Computed values

* amorphous In-Ga-O with In:Ga = 1:2, O atom (bonded to 2 In and 1 Ga at 1.76 to 2.15 Å), quenched structure 4, no defects: r²SCAN with semicore states (remark: such values missed their lab check; a learned potential made the glass) ¹⁷O quadrupolar coupling constant C_Q 4.86 MHz
* am-Ga2O3, O atom (bonded to 3 Ga; 3.17 Å from the defect) at an O vacancy (charge 0; the missing O was bonded to 3 Ga; nearest metals Ga at 1.4 Å, Ga at 1.7 Å, Ga at 2.5 Å, Ga at 3.3 Å and Ga at 3.4 Å): r2SCAN (remark: such values missed their lab check; a learned potential made the glass) ¹⁷O quadrupolar coupling constant C_Q 5.62 MHz, asymmetry ηQ of the quadrupole coupling tensor 0.51
* amorphous In-Ga-O with In:Ga = 1:5, O atom (bonded to 1 In and 2 Ga; 3.99 Å from the defect) at an O vacancy (charge +2; the missing O was bonded to 1 In and 2 Ga; nearest metals In at 1.9 Å, Ga at 2.0 Å, Ga at 2.6 Å, Ga at 2.7 Å and In at 3.3 Å): LAK on r²SCAN geometries (remark: such values missed their lab check; a learned potential made the glass; includes a lasting rearrangement of the glass) ¹⁷O quadrupolar coupling constant C_Q 5.65 MHz
* amorphous In-Ga-Zn oxide (In:Ga:Zn = 2:1:1), O atom (bonded to 1 In, 1 Ga and 1 Zn; to 1 In, 2 Ga and 1 Zn without the defect; 2.19 Å from the defect) at an O vacancy holding one H (charge +1; as H on metal; the missing O was bonded to 1 In and 2 Ga; nearest metals Ga at 1.7 Å, Ga at 2.2 Å, In at 2.3 Å, In at 3.0 Å and Zn at 3.4 Å): r2SCAN (remark: such values missed their lab check; a learned potential made the glass) ¹⁷O quadrupolar coupling constant C_Q 5.06 MHz, asymmetry ηQ of the quadrupole coupling tensor 0.52
* amorphous In-Ga-Zn oxide (In:Ga:Zn = 1:1:4), O atom (bonded to 4 Zn; 3.97 Å from the defect) at interstitial H (charge +1; as a hydroxyl; nearest metals Zn at 2.4 Å, Zn at 2.4 Å, Zn at 2.5 Å, Zn at 2.7 Å and In at 2.7 Å): HSE06 on r²SCAN geometries (remark: such values missed their lab check; a learned potential made the glass) ¹⁷O quadrupolar coupling constant C_Q 4.01 MHz
* amorphous In-Zn-O with In:Zn = 2:1, O atom (bonded to 2 In and 2 Zn; 3.69 Å from the defect) at interstitial H (charge -1; as H on metal; nearest metals In at 1.7 Å, Zn at 1.8 Å, In at 2.1 Å, In at 3.3 Å and In at 3.4 Å): LAK on r²SCAN geometries (remark: such values missed their lab check; a learned potential made the glass; usually not the lowest form at this charge) ¹⁷O quadrupolar coupling constant C_Q 1.96 MHz
* amorphous In-Ga-Zn-O (In:Ga:Zn = 3:1:2), O atom (bonded to 1 In, 1 Ga and 2 Zn; 2.90 Å from the defect) at an O vacancy holding one H (charge -1; as H on metal; the missing O was bonded to 3 In; nearest metals In at 1.9 Å, In at 2.2 Å, In at 2.2 Å, Zn at 3.5 Å and Zn at 3.5 Å): r2SCAN (remark: such values missed their lab check; a learned potential made the glass; it may ionize in a larger cell; metals trap two of the electrons, and in HSE06 such forms are almost never as stable as charge +1; includes a lasting rearrangement of the glass; the sign means little, as η is near 1) ¹⁷O quadrupolar coupling constant C_Q -3.02 MHz, asymmetry ηQ of the quadrupole coupling tensor 0.99
* amorphous In-Ga-Zn-O (In:Ga:Zn = 3:2:1), O atom (bonded to 1 In and 2 Ga at 1.85 to 2.09 Å), quenched structure 8, no defects: LAK on r²SCAN geometries (remark: such values missed their lab check; a learned potential made the glass) ¹⁷O quadrupolar coupling constant C_Q 4.42 MHz
* amorphous In-Ga-Zn-O (In:Ga:Zn = 2:1:2), O atom (bonded to 2 In, 1 Ga and 1 Zn; 3.35 Å from the defect) at interstitial H (charge -1; as a hydroxyl; nearest metals In at 2.7 Å, Zn at 2.7 Å, Zn at 2.7 Å, Ga at 2.9 Å and Zn at 3.0 Å): HSE06 on r²SCAN geometries (remark: such values missed their lab check; a learned potential made the glass; metals trap two of the electrons, and in HSE06 such forms are almost never as stable as charge +1; includes a lasting rearrangement of the glass) ¹⁷O quadrupolar coupling constant C_Q -3.25 MHz
* amorphous In-Ga-Zn-O (In:Ga:Zn = 4:1:1), O atom (bonded to 2 In and 2 Zn at 2.02 to 2.26 Å), quenched structure 7, no defects: r²SCAN with semicore states (remark: such values missed their lab check; a learned potential made the glass) ¹⁷O quadrupolar coupling constant C_Q 3.06 MHz
* amorphous InGaZnO4 (cooled at 270 K/ps), O atom (bonded to 1 In, 1 Ga and 2 Zn; 2.75 Å from the defect) at interstitial H (charge -1; as a hydroxyl; nearest metals In at 2.4 Å, In at 2.6 Å, Zn at 2.6 Å, Zn at 2.8 Å and Ga at 2.9 Å): HSE06 on r²SCAN geometries (remark: such values missed their lab check; a learned potential made the glass; it may ionize in a larger cell; metals trap two of the electrons, and in HSE06 such forms are almost never as stable as charge +1; includes a lasting rearrangement of the glass) ¹⁷O quadrupolar coupling constant C_Q -2.55 MHz
* amorphous In-Ga oxide (In:Ga = 1:1), O atom (bonded to 3 Ga; 2.72 Å from the defect) at an O vacancy with one H 3.7 Å away (charge -1; as H on metal; the missing O was bonded to 1 In and 2 Ga; the metals nearest to the vacant site are In at 1.5 Å, In at 2.0 Å, In at 2.4 Å, In at 3.3 Å and Ga at 3.3 Å): HSE06 on r²SCAN geometries (remark: such values missed their lab check; a learned potential made the glass; it may ionize in a larger cell; metals trap two of the electrons, and in HSE06 such forms are almost never as stable as charge +1) ¹⁷O quadrupolar coupling constant C_Q 5.88 MHz
* amorphous In-Ga-Zn-O (In:Ga:Zn = 2:3:1), O atom (bonded to 1 In and 2 Ga at 1.86 to 2.12 Å), quenched structure 8, no defects: r²SCAN with semicore states (remark: such values missed their lab check; a learned potential made the glass) ¹⁷O quadrupolar coupling constant C_Q 5.83 MHz
* amorphous In-Ga-Zn oxide (In:Ga:Zn = 1:1:2), O atom (bonded to 4 Zn at 1.95 to 2.03 Å), defect-free, quenched sample 8: r²SCAN with semicore states (remark: such values missed their lab check; a learned potential made the glass) ¹⁷O quadrupolar coupling constant C_Q -1.82 MHz
* am-In2O3, O atom (bonded to 4 In at 2.08 to 2.58 Å), quenched structure 5, no defects: LAK on r²SCAN geometries (remark: such values missed their lab check; a learned potential made the glass) ¹⁷O quadrupolar coupling constant C_Q 4.26 MHz
* amorphous Ga-Zn-O with Ga:Zn = 2:1, O atom (bonded to 3 Ga and 1 Zn; to 2 Ga and 1 Zn without the defect; 2.39 Å from the defect) at an O vacancy holding two H (charge 0; as two H on metals; the missing O was bonded to 2 Ga and 2 Zn; nearest metals Zn at 1.7 Å, Ga at 2.0 Å, Ga at 2.2 Å, Zn at 2.4 Å and Zn at 3.5 Å): HSE06 on r²SCAN geometries (remark: such values missed their lab check; a learned potential made the glass) ¹⁷O quadrupolar coupling constant C_Q 3.34 MHz
* amorphous In-Ga-Zn-O (In:Ga:Zn = 5:1:3), O atom (bonded to 2 In and 2 Zn at 1.91 to 2.23 Å) (the lower in coupling of 2 such), quenched structure 5, no defects: r²SCAN with semicore states (remark: such values missed their lab check; a learned potential made the glass) ¹⁷O quadrupolar coupling constant C_Q -1.22 MHz
* amorphous Ga-Zn oxide (Ga:Zn = 1:1), O atom (bonded to 1 Ga and 2 Zn; 3.77 Å from the defect) at interstitial H (charge -1; as H on metal; nearest metals Zn at 1.6 Å, Zn at 2.0 Å, Zn at 3.2 Å, Ga at 3.2 Å and Zn at 3.5 Å): LAK on r²SCAN geometries (remark: such values missed their lab check; a learned potential made the glass; usually not the lowest form at this charge) ¹⁷O quadrupolar coupling constant C_Q 4.08 MHz
* amorphous In-Zn-O with In:Zn = 1:2, O atom (bonded to 4 Zn at 1.91 to 2.07 Å), quenched structure 6, no defects: LAK on r²SCAN geometries (remark: such values missed their lab check; a learned potential made the glass) ¹⁷O quadrupolar coupling constant C_Q 1.94 MHz
* amorphous In-Zn-O with In:Zn = 1:3, O atom (bonded to 2 In and 2 Zn at 2.02 to 2.31 Å), quenched structure 6, no defects: LAK on r²SCAN geometries (remark: such values missed their lab check; a learned potential made the glass) ¹⁷O quadrupolar coupling constant C_Q 3.55 MHz
* amorphous In-Ga-Zn oxide (In:Ga:Zn = 5:1:6), O atom (bonded to 1 In and 2 Ga at 1.85 to 2.14 Å), defect-free, quenched sample 5: r²SCAN with semicore states (remark: such values missed their lab check; a learned potential made the glass) ¹⁷O quadrupolar coupling constant C_Q 4.36 MHz
* amorphous Ga-Zn-O with Ga:Zn = 1:5, O atom (bonded to 4 Zn; 3.11 Å from the defect) at an O vacancy (charge +2; the missing O was bonded to 4 Zn; nearest metals Zn at 2.0 Å, Zn at 2.2 Å, Zn at 2.6 Å, Zn at 2.9 Å and Zn at 3.3 Å): HSE06 on r²SCAN geometries (remark: such values missed their lab check; a learned potential made the glass) ¹⁷O quadrupolar coupling constant C_Q -2.46 MHz
* amorphous In-Ga oxide (In:Ga = 3:1), O atom (bonded to 3 In; 2.75 Å from the defect) at an O vacancy (charge 0; the missing O was bonded to 3 In; nearest metals In at 1.6 Å, In at 2.2 Å, In at 2.6 Å, In at 2.8 Å and Ga at 3.0 Å): r2SCAN (remark: such values missed their lab check; a learned potential made the glass) ¹⁷O quadrupolar coupling constant C_Q 5.34 MHz, asymmetry ηQ of the quadrupole coupling tensor 0.27
* amorphous In-Ga-Zn-O (In:Ga:Zn = 1:4:1), O atom (bonded to 1 In, 2 Ga and 1 Zn; 3.45 Å from the defect) at interstitial H (charge +1; as a hydroxyl; nearest metals Ga at 2.4 Å, In at 2.7 Å, Ga at 3.0 Å, Zn at 3.1 Å and Ga at 3.4 Å): LAK on r²SCAN geometries (remark: such values missed their lab check; a learned potential made the glass; the sign means little, as η is near 1) ¹⁷O quadrupolar coupling constant C_Q 1.97 MHz
* amorphous In-Ga-Zn-O (In:Ga:Zn = 2:1:3), O atom (bonded to 1 In, 1 Ga and 2 Zn; 3.01 Å from the defect) at interstitial H (charge +1; as a hydroxyl; nearest metals In at 2.4 Å, Zn at 2.4 Å, Zn at 2.5 Å, Zn at 2.6 Å and Zn at 2.7 Å): r2SCAN (remark: such values missed their lab check; a learned potential made the glass) ¹⁷O quadrupolar coupling constant C_Q 2.33 MHz, asymmetry ηQ of the quadrupole coupling tensor 0.05
* amorphous In-Ga-Zn-O (In:Ga:Zn = 3:1:1), O atom (bonded to 2 In, 1 Ga and 1 Zn; 2.73 Å from the defect) at an O vacancy (charge 0; the missing O was bonded to 1 In and 2 Ga; nearest metals In at 1.5 Å, Ga at 1.6 Å, Ga at 2.4 Å, Zn at 2.7 Å and In at 3.4 Å): HSE06 on r²SCAN geometries (remark: such values missed their lab check; a learned potential made the glass) ¹⁷O quadrupolar coupling constant C_Q -2.20 MHz
* amorphous In-Ga-Zn-O (In:Ga:Zn = 1:3:6), O atom (bonded to 1 In, 1 Ga and 1 Zn; 2.56 Å from the defect) at interstitial H (charge -1; as H on metal; nearest metals Ga at 1.6 Å, Ga at 2.0 Å, Ga at 2.9 Å, In at 3.0 Å and Zn at 3.3 Å): r2SCAN (remark: such values missed their lab check; a learned potential made the glass; usually not the lowest form at this charge) ¹⁷O quadrupolar coupling constant C_Q 5.13 MHz, asymmetry ηQ of the quadrupole coupling tensor 0.42
* amorphous In-Ga oxide (In:Ga = 2:1), O atom (bonded to 2 In and 1 Ga; to 3 In and 1 Ga without the defect; 2.47 Å from the defect) at interstitial H (charge -1; as a hydroxyl; nearest metals Ga at 2.3 Å, In at 2.4 Å, In at 2.5 Å, In at 2.7 Å and In at 2.8 Å): r2SCAN (remark: such values missed their lab check; a learned potential made the glass; it may ionize in a larger cell; metals trap two of the electrons, and in HSE06 such forms are almost never as stable as charge +1) ¹⁷O quadrupolar coupling constant C_Q 3.54 MHz, asymmetry ηQ of the quadrupole coupling tensor 0.73
* amorphous In-Zn-O with In:Zn = 5:1, O atom (bonded to 4 In at 2.18 to 2.28 Å) (the lower in coupling of 2 such), quenched structure 6, no defects: r²SCAN with semicore states (remark: such values missed their lab check; a learned potential made the glass) ¹⁷O quadrupolar coupling constant C_Q -2.82 MHz
* amorphous Ga-Zn-O with Ga:Zn = 5:1, O atom (bonded to 2 Ga and 1 Zn; to 3 Ga and 1 Zn without the defect; 3.84 Å from the defect) at an O vacancy with one H 2.8 Å away (charge -1; as H on metal; the missing O was bonded to 3 Ga; the metals nearest to the vacant site are Ga at 1.5 Å, Ga at 1.6 Å, Ga at 2.3 Å, Ga at 2.9 Å and Ga at 3.1 Å): r2SCAN (remark: such values missed their lab check; a learned potential made the glass; metals trap two of the electrons) ¹⁷O quadrupolar coupling constant C_Q 5.20 MHz, asymmetry ηQ of the quadrupole coupling tensor 0.37
* amorphous In-Zn-O with In:Zn = 1:5, O atom (bonded to 4 Zn; 3.79 Å from the defect) at interstitial H (charge +1; as a hydroxyl; nearest metals Zn at 2.3 Å, Zn at 2.4 Å, Zn at 2.8 Å, Zn at 2.8 Å and Zn at 2.8 Å): HSE06 on r²SCAN geometries (remark: such values missed their lab check; a learned potential made the glass) ¹⁷O quadrupolar coupling constant C_Q 1.98 MHz
* amorphous In-Ga-Zn-O (In:Ga:Zn = 10:1:1), O atom (bonded to 3 In; 2.98 Å from the defect) at an O vacancy holding two H (charge +2; as one H on metal and a hydroxyl; the missing O was bonded to 3 In and 1 Ga; nearest metals Ga at 1.8 Å, In at 2.2 Å, In at 2.5 Å, In at 2.8 Å and In at 3.6 Å): r2SCAN (remark: such values missed their lab check; a learned potential made the glass; includes a lasting rearrangement of the glass) ¹⁷O quadrupolar coupling constant C_Q 3.77 MHz, asymmetry ηQ of the quadrupole coupling tensor 0.27